Calculated properties

tetragonal Pb2AlTaO6 (space group P4/mmm); MACE-MPA-0 (machine-learned potential); polycrystalline shear modulus in the Voigt-Reuss-Hill approximation: 96.08 GPa; Hill-averaged Young's modulus: 242.5 GPa; second-order elastic constant C11: 304.3 GPa; second-order elastic constant C12: 106.0 GPa; second-order elastic constant C13: 115.6 GPa; second-order elastic constant C33: 249.4 GPa